DFT results

A Zn atom (bonded to 4 O; to 5 O without the defect; 2.52 Å from the defect) at an O vacancy (charge 0; the missing O was bonded to 1 In, 1 Ga and 2 Zn; nearest metals Ga at 1.6 Å, Zn at 1.9 Å, Zn at 2.5 Å, In at 2.5 Å and Ga at 3.5 Å) in amorphous InGaZnO4 (cooled at 3 K/ps) was studied in LAK on r2SCAN geometries (remark: such values missed their lab check; a learned potential made the glass), where its ⁶⁷Zn quadrupolar coupling constant C_Q equals -30.7 MHz.